First-principles data

| Crystal | Symmetry | Case | Method | Remark | Result |
|---|---|---|---|---|---|
| alpha-Al2O3 | R-3c | C on O's site next to a vacancy of O, charge +1, spin 1/2, about C1 symmetry, nucleus: O with 4 Al at 1.86 to 1.99 Å, 2.67 Å from the atom with the most spin | r2SCAN on HSE06 geometries | in a test radical the isotropic part was over 25% off the all-electron value | Fermi contact hyperfine coupling a_iso of ¹⁷O -26.9 MHz; b(¹⁷O) in A∥ = a + 2b -5.72 MHz |
| GaAl7N8 | Cm | W on Ga's site, an ordered alloy | G₀W₀@r2SCAN + r2SCAN relaxation energies | spin-orbit coupling matters here, and is left out; less sure for a partly filled d or f shell; an unsure finite-size correction; the host's gap may be too narrow; not converged with the cell's size; not checked against measurements | (3+/2+) defect level above the top of the valence band 1.85 eV |
| the gas-phase reaction Al(CH3CH(CH3)O)(CH3)2 + HOSiH2OSiH2OH → Al(OSiH2OSiH2OH)(CH3CH(CH3)O)(CH3) + CH4 | - | second reactant: a molecular model of a pair of neighbouring silanols; surface modeled: silica | ωB97X-D3(BJ) | - | H–C internuclear separation for the new bond in the second-listed product 1.10 Å; H–C Mayer bond order in the second product (new bond) 1.00 |
| Ag (silver) | #225 | Ag-site S at the (111) ISF | r2SCAN (VASP) | not checked against measurements | segregation energy at the site closest to the fault plane (negative = bound) -0.057 eV |